formula & symmetry & theory & calculated band-gap energy [eV] & experiment \\
\hline
Ga5PAs4 & R3m & DFT-PBEsol & 0.61 & GaP0.2As0.8 (alloy, F-43m): band gap 1.65 eV (300 K, direct, electroreflectance) \\